Formula	Symmetry	Method	E<sub>latt</sub> [kJ/mol]
HgC<sub>4</sub>H<sub>10</sub>S<sub>2</sub>	C2/c	r2SCAN+D4	119.3